r2SCAN gives molybdenum replacing barium (MoBa) in tetragonal perovskite BaTiO₃ (remark: the perfect host is probably unstable at 0 K) a net atomic charge of Mo from Bader analysis, defect charge state +1 of 1.87 e.